DFT results

Task: estimate the HSE06 ΔSCF on r2SCAN geometries result for C on O's site next to a vacancy of O in HfZrO4 in Pc (polar orthorhombic phase, Hf and Zr in alternate (001) planes, charge 0, on the O site with 2 Zr at 2.03 to 2.16 Å and 1 Hf at 2.13 Å and the O site with 2 Zr at 2.04 to 2.16 Å and 1 Hf at 2.13 Å, atom: Zr with 1 C at 2.11 Å and 5 O at 2.12 to 2.22 Å, 2.1 Å from the defect) (remark: such values missed their lab check, which had only other elements).
Answer: Zr 3d core-electron binding energy shift (ΔCEBE) relative to the pristine lattice -1.03 eV

Q: What does PBEsol ΔSCF on HSE06 geometries give for a Zr atom (bonded to 6 O at 2.03 to 2.23 Å; 2.5 Å from the defect's centre; 1.0 Å into the orthorhombic Hf0.5Zr0.5O2 from the interface) at an O vacancy (charge 0; 0.3 Å into the orthorhombic Hf0.5Zr0.5O2 from the interface) in a stack of orthorhombic Hf0.5Zr0.5O2(100) on amorphous SiO2 (remark: atoms' shifts narrowly missed their lab check; one small model of the interface; the alloy is an ordered stand-in)?
A: The Zr 3d core-level shift relative to the same atom in the defect-free structure is -0.31 eV, the Zr 3d ΔBE, initial-state part (with defect minus without, same atom) is -0.28 eV and the Zr 3d ΔBE, final-state part (with defect minus without, same atom) is -0.03 eV.

Task: estimate the r2SCAN ΔSCF result for Hf incorporated on the Zr sublattice in m-zirconium dioxide (charge 0, atom: Zr with 7 O at 2.05 to 2.28 Å, 3.9 Å from the defect) (remark: such values missed their lab check, which had only other elements).
Answer: Zr 3d core-electron binding energy shift (ΔCEBE) relative to the pristine lattice -0.01 eV, initial-state Zr 3d binding-energy shift with respect to the pristine crystal -0.01 eV and screening contribution to the Zr 3d binding-energy shift with respect to the pristine crystal 0.00 eV

Task: estimate the PBEsol ΔSCF on HSE06 geometries result for a Zr atom (bonded to 6 O at 2.00 to 2.73 Å; 2.0 Å from the defect's centre; 0.5 Å into the amorphous ZrO2 from the interface) at an O vacancy (charge 0; 0.6 Å into the amorphous ZrO2 from the interface) in a stack of amorphous ZrO2 on amorphous Al2O3 (remark: atoms' shifts narrowly missed their lab check; one small model of the interface).
Answer: ΔBE(Zr 3d) vs. the interior mean of defect-free amorphous ZrO2 -0.39 eV, Zr 3d binding energy shift due to initial-state effects, relative to the line averaged over the interior of the amorphous ZrO2 before the defect is introduced -0.04 eV and screening contribution to the Zr 3d binding-energy shift with respect to the average inside the a-ZrO2 without the defect -0.35 eV

Task: estimate the r2SCAN ΔSCF result for the H–H complex (H_i–H_i) in zircon-type ZrSiO4 (charge 0, atom: Zr with 8 O at 2.14 to 2.28 Å and 2 H at 2.22 Å, 2.2 Å from the defect) (remark: such values missed their lab check, which had only other elements).
Answer: Zr 3d core-electron binding energy shift (ΔCEBE) relative to the pristine lattice 0.15 eV, initial-state Zr 3d binding-energy shift with respect to the pristine crystal 0.21 eV and screening contribution to the Zr 3d binding-energy shift with respect to the pristine crystal -0.06 eV

Task: estimate the LAK ΔSCF on r2SCAN geometries result for a Zr atom (bonded to 8 O at 2.08 to 2.51 Å; 2.1 Å from the defect's centre; 3.1 Å into the monoclinic ZrO2(010) from the electrode's outer plane) at an O vacancy (2.0 Å into the monoclinic ZrO2(010) from the electrode's outer plane) in a stack of m-phase ZrO2(010) film between TiN(001) contacts with 5.5 added oxygen atoms per square nanometer (remark: atoms' shifts narrowly missed their lab check; one small model of the interface; includes a wider rearrangement of the stack; atoms move off their sites; the defect has rebonded away from its first site; without the defect, a final state screened by an electron from the metal, up to 1 eV under the poorly screened one; a final state screened by an electron from the metal, up to 1 eV under the poorly screened one).
Answer: Zr 3d core-level shift relative to the same atom in the defect-free structure 0.09 eV

Task: estimate the HSE06 ΔSCF on r2SCAN geometries result for the Zr–Li complex (Zr_Si–Li_i) in alpha-quartz silicon dioxide (charge +1, atom: Zr with 4 O at 1.91 to 1.99 Å, part of the defect) (remark: such values missed their lab check, which had only other elements).
Answer: Zr 3d binding energy minus that of zirconium substituting for silicon in charge state 0 1.31 eV